DFT results

Q: What does HSE06 give for the (100) face of NiRu3Y4 (I4/mmm) (4.7 Å film)?
A: The calculated band gap E_g is 0.00 eV.

Q: What does r²SCAN give for the (10-10) surface of TiMn2O6 (P-31m) (4.1 Å film) (remark: not the ground state)?
A: The calculated band gap E_g is 0.00 eV.